hydroxylated monoclinic HfO2(-111), with 2.3 terminal OH and 2.3 bridging OH per nm², band of the bend of OH bonded to two Hf (the higher in wavenumber of 2 such; 2 modes per cell) at the reacting site before the step OH* + EtSH → SEt* + H2O, 1.3 nm² cell
functional: r²SCAN+rVV10
remark: not checked against measurements
infrared intensity I_⊥ (per cell, field perpendicular to the surface plane): 2.0 km/mol

Σ19(116) STGB with a [1-10] tilt axis in bcc-Mo
functional: PBEsol
remark: the same calculation in r2SCAN missed its lab check
specific grain boundary energy: 2.120 J m-2

anatase TiO2, N dopant on an O site adjacent to an Al dopant on a Ti site (N_O–Al_Ti), most favourable atomic arrangement for each defect charge
functional: DD-r²SCAN
remark: not checked against measurements
relaxation volume in charge state +1 with the Fermi level at the valence band maximum: 8.8 Å^3
relaxation volume (charge state +1, electron reservoir at the CBM): 8.5 Å^3

dissociation of adsorbed CH3C(CH)OH into CH3C(CH)O* and H* on Si-terminated NiSi2(111)
functional: optB88-vdW//rev-vdW-DF2
remark: not checked against measurements
ΔE of reaction with adsorbates at infinite separation: -0.76 eV